Sc2IrZn in P4/mmm by r2SCAN meta-GGA -> nearest neighbours (Sc–Ir) 2.82 Å, nearest neighbours (Sc–Zn) 2.82 Å
CaMg9Rh2 in I41/amd by r2SCAN meta-GGA -> field gradient Vzz (Ca) -0.41 ×10²¹ V/m², field gradient's asymmetry (Ca) 0.00, quadrupole coupling size (Ca) 0.403 MHz, highest NQR line (Ca) 0.086 MHz, field gradient Vzz (Rh) -2.58 ×10²¹ V/m², field gradient's asymmetry (Rh) 0.11
Ti2TaNb2B6 in Cmmm by r2SCAN meta-GGA -> absorption of a small sphere in water (400 to 700 nm) 13 μm²/μm³, absorption of a small sphere in water (700 to 1350 nm) 5.1 μm²/μm³
Pt5InSi in P4/mmm by r2SCAN meta-GGA -> electrons per atom (filled shells, Pt 5d) 9.0, band centre from the Fermi level (filled shells, Pt 5d) -3.19 eV, electrons per atom (filled shells, In 5s) 1.1, band centre from the Fermi level (filled shells, In 5s) -6.66 eV, electrons per atom (filled shells, In 5p) 2.1, band centre from the Fermi level (filled shells, In 5p) -4.47 eV
SiH2Br6 in C2/c by r2SCAN+rVV10 -> volume 28.0 Å³ per atom
magnesium fluorosulfate (MgS2O6F2) in P-3 by r2SCAN+rVV10 -> hole mass (in the ab plane) 9.4 m_e
Na3Pm2(BO3)3 in Amm2 by r2SCAN meta-GGA -> distance to the next valence band 0.10 eV
V5Mo5Cr2 in C2/m by r2SCAN meta-GGA -> plasma frequency 4.72 eV, rms Fermi velocity 4.30 ×10⁵ m/s, resistivity times mean free path 10.4 ×10⁻¹⁶ Ω m², lowest plasma frequency 4.14 eV, highest plasma frequency 5.14 eV, resistivity times mean free path along best axis 9.21 ×10⁻¹⁶ Ω m²